## Ga2IrLa2 (#12)
DFT-r2SCAN results
calculated VBM–CBM gap: 0.00 eV

## Sn3Rh9Y3As2 (#189)
DFT-r2SCAN results
modulus of rigidity: 68.2 GPa
Young's modulus E: 180 GPa
Poisson's ratio ν: 0.32
crystallographic density D_x: 9.60 g/cm3
bulk modulus −V(∂P/∂V): 163 GPa
universal anisotropic index: 0.03

## Au3RhSc4 (#47)
DFT-r2SCAN results
(ρλ)_max (worst transport axis): 10.9 ×10⁻¹⁶ Ω m²

## Y6GeP2S3 (#12)
DFT-r2SCAN results
stiffness matrix element C44: 85.0 GPa
stiffness matrix element C55: 51.5 GPa
stiffness matrix element C66: 49.4 GPa
stiffness matrix element C15: 17.8 GPa
stiffness matrix element C25: -8.2 GPa
stiffness matrix element C35: -5.8 GPa

## KAcPo2 (R-3m)
r²SCAN+rVV10 results
hull distance: 0.0 meV/atom
crystal binding energy relative to isolated atoms: 3.91 eV atom⁻¹
crystallographic density D_x: 6.58 g/cm3
spin-orbit-corrected formation energy per atom: -1.405 eV atom⁻¹

## Au2BaAs2 (#11)
DFT-r2SCAN results
real dielectric function ε_1(633 nm): 1.8
optical dielectric constant (imaginary part, 633 nm): 13

## CuIrCa2N (#123)
DFT-r2SCAN results
absorption cross section per unit volume of a small sphere in water from 400 to 700 nm: 23 μm²/μm³
absorption cross section per unit volume of a small sphere in water from 700 to 1350 nm: 6.2 μm²/μm³

## AgRhBa3 (#11)
DFT-r2SCAN results
real dielectric function ε_1(633 nm): 2.2
optical dielectric constant (imaginary part, 633 nm): 12